Computed values

## gaseous MoBr5⁻, triplet, anion of: molybdenum pentabromide
r2SCAN-D4//ωB97X-D3(BJ) results
remark: the singlet is spin-contaminated, so the true gap is probably about twice this
S–T gap E_singlet − E_triplet (without ZPVE): 0.38 eV

## bare α-Al2O3(0001), surface O atom (bonded to 3 Al, and to Mo of the adsorbate; level with the adsorbate-free surface's top heavy atom; one of 2 alike) beside reacted MoF6 (split into F4Mo (on Al and O) and 2 × F (on Al)), coverage 0.73 per nm²
r2SCAN on r2SCAN+rVV10 geometries results
remark: other products may be lower
initial-state Bader charge of O (no core hole): -1.46 e
Bader charge of O with the core hole (hole charge included): -0.90 e
difference between the highest and lowest initial-state O 1s shifts of like atoms: 0.15 eV

## monoclinic Ga2O3, Be_Ga, tetrahedral Ga site, charge -1, no free-carrier scattering, averaged over directions
r2SCAN + T-matrix and Boltzmann transport results
remark: this method missed its lab check on dopants that give free carriers; the defect's scattering is probably a little low; the change in the bonds probably reaches beyond the atoms calculated
threshold defect concentration (10% decrease in lattice thermal conductivity κ_lat, 300 K): 1.3e+20 cm⁻³

## bare Cu(111), full inhibitor layer of pentanenitrile (bound by BuCN → C5H8N* + ½ H2), 1.48 nm² cell, 6.1 molecules per nm²
optB88-vdW//r2SCAN+rVV10 results
remark: r2SCAN+rVV10 missed its lab check on layers' densities and losses; the full layer is unfavourable at 200 °C and 100 Pa; this layer may not form
mean per-molecule reaction energy (ΔE): 0.09 eV
reaction energy of re-inserting the least stable molecule into the layer: -0.14 eV

## dangling bond on a Si atom back-bonded to three Si atoms, with H added, near the interface between SiO2 and Si(001), 0.8 Å into the Si from interface 2
r²SCAN results
remark: one site in one model; a lower structure may be missing; the same calculation in HSE06 missed its lab check
energy of the passivation reaction with respect to free H2 molecules, for a Fermi level at the center of the Si bandgap (negative values exothermic): -1.09 eV

## lanthanum-doped Hf0.5Zr0.5O2 in the polar Pca2_1 phase, La on 6.25% of cation sites with compensating V_O on 1.56% of O sites, clamped to the polar phase's (111) plane at -2% biaxial strain, in its own lowest orientation, one quasi-random Hf15Zr15La2O63 cell
HSE06 on r2SCAN+rVV10 geometries results
remark: not checked against measurements
total energy difference with respect to the Pca2_1 ferroelectric film: 0.0 meV per formula unit

## diamond cubic Si [Fd-3m], Re_Si, charge 0, spin 1/2, about D2d symmetry, nucleus: Si with 4 Si at 2.35 to 2.36 Å, 4.52 Å from the atom with the most spin, mean of 4 alike
DD-PBE0 on HSE06 geometries results
remark: a mean over unlike nuclei or directions; the isotropic part lacks core polarization
isotropic part of the ²⁹Si hyperfine tensor: 1.10 MHz
²⁹Si dipolar hyperfine coupling T (A∥ = a_iso + 2T): -0.17 MHz

## the reaction COH* → CO* + H* on Si-terminated Mo3Si(110)
RPBE//rev-vdW-DF2 results
forward barrier Ea,fwd, referenced to the adsorbed reactant: 0.44 eV